First-principles data

Calculations on Ta-site Re (ReTa) in ferroelectric lithium tantalate (No. 161) with DD-RSH-CAM yield an emission linewidth at 300 K for hole capture by the +1 charge state of 0.77 eV.